First-principles data

Formula, Symmetry, System, Theory, Remark, Result
the reaction Ru(CH3)(CO)2* → Ru(CO)2* + CH3* on Ru(0001), -, -, harmonic transition-state theory on r²SCAN+rVV10//rev-vdW-DF2, "the same calculation in rev-vdW-DF2 missed its lab check on barriers; no saddle, as the path falls straight to the products", "lg(k_fwd/s⁻¹) at 200 °C 6.5; lg(k_fwd/s⁻¹) at 300 °C 7.7; lg(k_fwd/s⁻¹) at 400 °C 8.5; log10 of the reverse rate coefficient in s⁻¹ per surface site at 300 °C, for unit coverages of the reacting species 4.1"
amorphous In-Ga-Zn oxide (In:Ga:Zn = 1:1:4), -, "O atom (bonded to 4 Zn; 3.40 Å from the defect) at an O vacancy (charge +2; the missing O was bonded to 1 In, 1 Ga and 2 Zn; nearest metals Zn at 1.7 Å, Zn at 2.1 Å, Ga at 2.3 Å, In at 2.7 Å and Zn at 3.1 Å)", r²SCAN, such values missed their lab check; a learned potential made the glass, ¹⁷O QCC (C_Q) -2.48 MHz; asymmetry ηQ of the quadrupole coupling tensor 0.77
clean Si(001)-2×1, -, "band of the bend of SiH bonded to C and two Cl (2 modes per cell) at the reacting site after the step SiH2Cl2(g) → SiHCl2* + H* (at the two atoms of one dimer (bare Si and bare C)), 2.4 nm² cell", GGA-PBEsol, "not checked against measurements; the product may have lower forms; rough, from few k-points", in-plane IR intensity per cell (x + y) 250 km/mol
amorphous gallium zinc oxide with an atomic Ga:Zn ratio of 1:1, -, "Zn atom (bonded to 3 O and 1 H; to 4 O without the defect; 1.71 Å from the defect) at an O vacancy holding one H (charge +1; as H on metal; the missing O was bonded to 2 Ga and 2 Zn; nearest metals Zn at 1.8 Å, Zn at 2.0 Å, Ga at 2.5 Å, Zn at 3.0 Å and Ga at 3.0 Å)", r²SCAN, such values missed their lab check; a learned potential made the glass, ⁶⁷Zn C_Q -13.7 MHz; asymmetry ηQ of the quadrupole coupling tensor 0.46
monoclinic As2Se3, -, "point defect La_As, 4e site, 3 × Se at avg. 2.42 Å, most favorable growth limit for this defect, Δμ(La) = -5.65 eV, Δμ(As) = 0 eV vs. the elements", r²SCAN+rVV10 with HSE06 band edges, not checked against measurements, defect formation energy at the valence band maximum (q = +2) 0.47 eV; defect formation energy at the valence band maximum (q = +1) 1.04 eV; defect formation energy at the valence band maximum (q = 0) 1.19 eV; formation energy with the Fermi level at midgap 1.19 eV
gas-phase dissociative electron attachment e⁻ + Ru(allyl)I(CO) → RuI(CO)⁻ + allyl, -, -, PBE0-D3(BJ)//ωB97X-D3(BJ), not checked against measurements, 0 K thermochemical limit for the reaction 0.62 eV
anatase cell of 8 TiO2 units with 1 of its titanium atoms replaced by hafnium, -, "(101) layer biaxially strained by 0%, P-42m space group", DD-PBE0 on r²SCAN+rVV10 geometries, not checked against measurements, calculated energy band gap 3.58 eV
gas-phase dissociative ionization e⁻ + AsMe2(NCO) → AsMe2⁺ + NCO + 2 e⁻, -, -, CCSD(T)//ωB97X-D3(BJ), not checked against measurements, 0 K thermochemical limit for the reaction 11.40 eV
gaseous (3-dimethylaminopropyl)dimethylindium (InMe2(dmp)), -, "C atom (bonded to 3 H and In; one of 2 alike), one molecule in free space", PBEsol ΔSCF on r²SCAN+rVV10 geometries, "its lab check passed, but lacked some of these elements", "EB(C 1s) (E_vac = 0, calibrated to one experimental line) 288.84 eV; EB(C 1s) − EB(C 1s of C bonded to 4 H in gas-phase CH4) -2.00 eV"
"CH3 adsorbed on the Cl-precovered (7.5 nm⁻²), Al/Ni-terminated NiAl(110) surface", -, A = 0.94 nm², rev-vdW-DF2, -, q_Bader(ads) -0.37 e; adsorption-induced work function change -0.11 eV; harmonic ν_max of the adsorbate 3010 cm^-1
Ru + Bi system (two neutral atoms in free space), -, most stable electronic state found within the spin-unrestricted approach, scalar-relativistic r²SCAN, "spin-contaminated, so the true ground state's may differ", difference between the numbers of majority- and minority-spin electrons at 2.2 Å 1; difference between the numbers of majority- and minority-spin electrons at 2.4 Å 1
an O vacancy near the interface of HfO2/SiO2 on Si(001), -, "1.1 Å into the amorphous HfO2 from interface 2, the first interface of SiO2 with HfO2, at a site bonded to 3 Hf", HSE, one site in one model, "total spin magnetization in charge state +1 1 Bohr magnetons; nearest Hf–Hf spacing across the vacancy for q = +1 3.40 Å; peak single-atom spin from Hirshfeld population analysis, on Hf, in the +1 charge state 0.28 Bohr magnetons"
"clean Si(001)-2×1, with one Sn atom just under the site", -, "reaction Si2H6(g) → Si2H5* + H* (dissociative adsorption) at the two atoms of one dimer (bare Si and bare Si), 2.36 nm² cell", r²SCAN+rVV10, this method missed its lab check on barriers, "surface reaction barrier from the adsorbed reactant, E_act 0.19 eV; ΔE‡ measured from the infinitely separated reactants -0.42 eV; energy barrier of the reverse step 2.02 eV; effective energy barrier (largest climb from any state to any later state on the path) 0.19 eV"
polar orthorhombic (Pca21) ZrO2 with Ge on 3.12% of the cation sites and uncompensated vacancies on 3.12% of the O sites, -, "stress-free, one quasi-random Zr31GeO62 cell", HSE, not checked against measurements, "BH 192 GPa; isotropic aggregate shear modulus, (GV + GR)/2 99 GPa"
OH-terminated amorphous SiO2 (4.1 OH nm⁻²), -, "reaction O-H* + Si2H6 → O-SiH2(SiH3)* + H2, supercell area of 1.45 nm²", r²SCAN+rVV10, one patch of a glass that a learned potential made; the slab has a lower form, H-H separation at the saddle point (bond formed in the reaction) 1.04 Å; Si–O separation at the saddle point for the bond that forms 1.82 Å; O–H separation at the saddle point for the bond that breaks 1.17 Å; Si–H separation at the saddle point for the bond that breaks 1.73 Å; TS imaginary frequency (lower bound) 955 cm^-1; ZPE(TS) − ZPE(separated reactants) -0.09 eV
Ge, -, "point defect Mg_Ge, defects of charge -2, ignoring scattering from mobile carriers", r²SCAN + T-matrix and Boltzmann transport, this method missed its lab check on dopants that give free carriers, defect concentration at which κ_latt(300 K) is 10% below its defect-free value 8.8e+18 cm⁻³; defect concentration at which κ_latt(300 K) is 50% below its defect-free value 1.7e+20 cm⁻³
a free-standing (010) film of 6 cation layers cut from polar orthorhombic (Pca21) Hf0.5Zr0.5O2, -, "polar axis c, Hf and Zr in alternate planes, with 1 × (O replaced by NH) on each face per 27 Å² cell", r²SCAN on r²SCAN+rVV10 geometries, not checked against measurements, "E_surf (mean of both faces, relative to the crystal and free NH3 and H2O at 0 K) 2.67 J m⁻²; energy with respect to the bulk monoclinic (P21/c) phase and isolated NH3 and H2O molecules at 0 K 791.4 meV per cation; bulk energy difference ΔE, parent phase minus monoclinic (P21/c) phase 54.6 meV per cation; E_sub per O replaced by NH (referenced to the clean slab, NH3 consumed, H2O formed, negative if favored) 1.169 eV"
Ti5CuSb3, "P63/mcm, hexagonal", after r2SCAN structural relaxation, PBEsol + Boltzmann transport with a constant mean free path, the same calculation in r2SCAN missed its lab check; so anisotropic that a polycrystal's value can lie far from the mean, ordinary low-field Hall coefficient RH for B ∥ a at 295 K (negative for electrons) 5.43 ×10⁻¹⁰ m³/C; ordinary part of the weak-field Hall coefficient at 295 K for H//c (RH < 0 if electron-like) -18.5 ×10⁻¹⁰ m³/C; direction-averaged ordinary low-field Hall coefficient RH at 295 K (negative for electrons) -2.56 ×10⁻¹⁰ m³/C
F_O in a-InGaZnO4 (cooling rate 3 K/ps), -, where the host O had one 1.84 Å bond to Ga and two bonds to In of 2.06 and 2.12 Å, HSE, a learned potential made the glass; not checked against measurements; one site in one model, (-/+) defect level below the bottom of the conduction band -0.81 eV
Bi on S's site in free-standing monolayer 1T-SnS2, -, -, HSE, "such sites, shapes and spins missed their lab check", "q_Bader(Bi), charge state -1 0.06 e"
the gas-phase protolysis Zn(CH3)2 + N2H4 → Zn(NH2NH)(CH3) + CH4, -, -, transition-state theory with Eckart tunneling on ωB97M-V//ωB97X-D3(BJ), this method missed its lab check on rates, "log10 per-collision reaction probability (HPL, 100 °C) -18.0; log10 per-collision reaction probability (HPL, 200 °C) -15.3; log10 per-collision reaction probability (HPL, 300 °C) -13.3; log10 per-collision reaction probability (HPL, 400 °C) -11.9"
PH3 adsorption on fluorinated β-Ga2O3(010) (2.9 F_t and 8.7 F_br per nm²), -, "molecular adsorbate, areal density 0.73 nm⁻²", r²SCAN+rVV10, "the surface is metastable, as it has a lower form; a bond of the surface opens", "total Bader charge summed over the adsorbate atoms, net of nuclear charge 0.38 e; vacuum level shift ΔE_vac due to adsorption -0.86 eV"
"O3 on fluorinated α-Al2O3(0001), bridging F density 15.3 × 10¹⁴ cm⁻²", -, "molecular adsorbate, areal density 0.73 nm⁻²", RPBE-D3//r²SCAN+rVV10, not checked against measurements, ΔE_ads (negative means binding) -0.12 eV
gas-phase dissociative electron attachment e⁻ + SiCpCl3 → SiCpCl2 + Cl⁻, -, -, r²SCAN-D4//ωB97X-D3(BJ), not checked against measurements, 0 K thermochemical limit for the reaction 1.06 eV